Computed values

DFT (PBE) run on ordered Ga0.5Al0.5B2N3 in #8, neutral nitrogen vacancy defect (site 4 of 6), 36-atom supercell (remark: doubtful: the moment doesn't fit the electron count, so bands are partly filled on this k-mesh) finished: net spin magnetisation per cell = 0.628 μ_B, maximum spin magnetic moment on a single atom = 0.066 μ_B
MACE-MPA-0 (machine-learned potential) run on LaAgHf2O6 in Pmn21, N substituting for O (site 3 of 4), 1 in 24 finished: substitutional energy = 4.72 eV
MS2 run on ScAlGa2O6 in #8 (remark: doubtful: it includes the strain energy of another functional's geometry) finished: energy relative to the composition-weighted average of ScGa3O6 and ScAl3O6 in their Cm forms = -10.42 meV/atom
revPBE run on B2 NiAl (1 1 0), d_slab = 8.2 Å finished: N(E) within ~0.2 eV of EF = 0.506 states/eV per atom